DFT results

r2SCAN run on HfNi4Zn in F-43m finished: reflectance at 450 nm = 50 %, reflectance at 550 nm = 53 %, reflectance at 633 nm = 61 %, reflectance at 650 nm = 63 %
r2SCAN run on AuCaPt4 in F-43m finished: reflectance at 450 nm = 54 %, reflectance at 550 nm = 55 %, reflectance at 633 nm = 55 %, reflectance at 650 nm = 58 %
r2SCAN run on Cu2MgY3 in P4/mmm finished: reflectance at 450 nm = 47 %, reflectance at 550 nm = 54 %, reflectance at 633 nm = 53 %, reflectance at 650 nm = 56 %
r2SCAN run on Ba2CuAg in Pmc21 finished: reflectance at 450 nm = 45 %, reflectance at 550 nm = 57 %, reflectance at 633 nm = 60 %, reflectance at 650 nm = 60 %
r2SCAN run on Pd2Rh7Y3 in R-3m finished: reflectance at 450 nm = 58 %, reflectance at 550 nm = 64 %, reflectance at 633 nm = 66 %, reflectance at 650 nm = 66 %
r2SCAN run on InPd2Yb2 in P4/mbm finished: reflectance at 450 nm = 51 %, reflectance at 550 nm = 65 %, reflectance at 633 nm = 65 %, reflectance at 650 nm = 64 %
r2SCAN run on Sr4Pd3Ag in Pmm2 finished: reflectance at 450 nm = 45 %, reflectance at 550 nm = 48 %, reflectance at 633 nm = 50 %, reflectance at 650 nm = 50 %
r2SCAN run on Nb4Pd in C2/m finished: reflectance at 450 nm = 61 %, reflectance at 550 nm = 66 %, reflectance at 633 nm = 68 %, reflectance at 650 nm = 69 %
r2SCAN run on PtSn3Sr in I4mm finished: reflectance at 450 nm = 56 %, reflectance at 550 nm = 55 %, reflectance at 633 nm = 55 %, reflectance at 650 nm = 54 %
r2SCAN run on La2Pt4ScSi3 in P-4m2 finished: reflectance at 450 nm = 42 %, reflectance at 550 nm = 39 %, reflectance at 633 nm = 42 %, reflectance at 650 nm = 42 %
r2SCAN run on AsC2InTa4 in P-6m2 finished: reflectance at 450 nm = 48 %, reflectance at 550 nm = 48 %, reflectance at 633 nm = 47 %, reflectance at 650 nm = 48 %
r2SCAN run on CaGaSi in P6_3/mmc finished: reflectance at 450 nm = 45 %, reflectance at 550 nm = 42 %, reflectance at 633 nm = 33 %, reflectance at 650 nm = 33 %
r2SCAN run on AgAl7 in Fmmm finished: reflectance at 450 nm = 85 %, reflectance at 550 nm = 84 %, reflectance at 633 nm = 82 %, reflectance at 650 nm = 81 %
r2SCAN+rVV10 run on ZnSn2Bi in R3m finished: reflectance at 450 nm = 76 %, reflectance at 550 nm = 71 %, reflectance at 633 nm = 77 %, reflectance at 650 nm = 78 %
r2SCAN run on As2C2Hf3Ti in P3m1 finished: reflectance at 450 nm = 40 %, reflectance at 550 nm = 41 %, reflectance at 633 nm = 42 %, reflectance at 650 nm = 43 %
r2SCAN run on Ag3Cu5 in P4/mmm finished: reflectance at 450 nm = 65 %, reflectance at 550 nm = 71 %, reflectance at 633 nm = 81 %, reflectance at 650 nm = 83 %
r2SCAN run on Rh3Ti in Pm-3m finished: reflectance at 450 nm = 73 %, reflectance at 550 nm = 65 %, reflectance at 633 nm = 66 %, reflectance at 650 nm = 67 %
r2SCAN run on CuPb3Zr5 in P6_3/mcm finished: reflectance at 450 nm = 46 %, reflectance at 550 nm = 48 %, reflectance at 633 nm = 47 %, reflectance at 650 nm = 46 %
r2SCAN run on Hf4C3 in R-3m finished: reflectance at 450 nm = 45 %, reflectance at 550 nm = 44 %, reflectance at 633 nm = 44 %, reflectance at 650 nm = 44 %
r2SCAN run on In5Ni2Sc4 in P2/m finished: reflectance at 450 nm = 48 %, reflectance at 550 nm = 51 %, reflectance at 633 nm = 55 %, reflectance at 650 nm = 56 %
r2SCAN run on InTaS2 in P-6m2 finished: reflectance at 450 nm = 32 %, reflectance at 550 nm = 35 %, reflectance at 633 nm = 40 %, reflectance at 650 nm = 37 %
r2SCAN run on CrFeNb2 in P4/mmm finished: reflectance at 450 nm = 58 %, reflectance at 550 nm = 57 %, reflectance at 633 nm = 58 %, reflectance at 650 nm = 57 %
r2SCAN run on Al4Cu9La in I4/mcm finished: reflectance at 450 nm = 58 %, reflectance at 550 nm = 57 %, reflectance at 633 nm = 60 %, reflectance at 650 nm = 60 %
r2SCAN run on eta-carbide CNb4Ni2 finished: reflectance at 450 nm = 52 %, reflectance at 550 nm = 54 %, reflectance at 633 nm = 55 %, reflectance at 650 nm = 56 %